Calculated properties

RbCu₃Br₄ (P2) was studied in DFT-HSE06, where its calculated minimum vertical gap between the valence and conduction bands equals 3.16 eV.
Within DFT-HSE06, TlGaO₂ (Cmce) is found to have a calculated minimum vertical gap between the valence and conduction bands of 3.30 eV.
Zn₃CoO₄ (P3m1) was studied in DFT-r2SCAN, where its calculated minimum vertical gap between the valence and conduction bands equals 0.18 eV.
Rb₂LiScP₂ (Ibam) was studied in HSEsol, where its calculated minimum vertical gap between the valence and conduction bands equals 2.03 eV and its density equals 2.97 g/cm3.
Na₄Li₆Cr₅F₂₄ (P-4) was studied in r²SCAN+U, where its calculated minimum vertical gap between the valence and conduction bands equals 2.93 eV.
YI₉ (R-3c) was studied in DFT-HSE06, where its calculated minimum vertical gap between the valence and conduction bands equals 2.31 eV.
Be3H4F2 (P1) was studied in PBE0, where its calculated minimum vertical gap between the valence and conduction bands equals 7.89 eV and its density equals 1.16 g/cm3.
Within DFT-HSE06, SrCoOSe (R3m) is found to have a calculated minimum vertical gap between the valence and conduction bands of 3.01 eV.
As measured, BiFeO3 (R3c) has a density of 8.38 g/cm³ (bulk). R-phase bismuth ferrite was studied in HSE06+D3, where its calculated minimum vertical gap between the valence and conduction bands equals 3.47 eV and its density equals 8.57 g/cm3.
CuCdO₂ (I4/mcm) was studied in DFT-r2SCAN, where its calculated minimum vertical gap between the valence and conduction bands equals 1.14 eV.
NaAgSiS3 (Cc) was studied in HSEsol, where its calculated minimum vertical gap between the valence and conduction bands equals 3.63 eV, its density equals 3.19 g/cm3 and its decomposition energy (negative if stable) equals 31 meV atom⁻¹.
Within DFT-HSE06, lead sesquioxide (R-3c) is found to have a calculated minimum vertical gap between the valence and conduction bands of 3.05 eV.
Within DFT-r2SCAN, CuMnF₆ (P-1) is found to have a calculated minimum vertical gap between the valence and conduction bands of 0.48 eV.
Within DFT-HSE06, V₄O₇(OH) (Pm) is found to have a calculated minimum vertical gap between the valence and conduction bands of 1.07 eV.
Experiment gives Ag2HgSnS4 (wurtzite-stannite, Pmn21) a band gap of 1.32 eV. Within DFT-HSE06, Ag₂HgSnS₄ (I-4) is found to have a calculated minimum vertical gap between the valence and conduction bands of 1.09 eV.
Within DFT-HSE06, NaCuS (P4/nmm) is found to have a calculated minimum vertical gap between the valence and conduction bands of 1.60 eV, a density of 3.89 g/cm3 and a decomposition energy (negative if stable) of 37 meV atom⁻¹.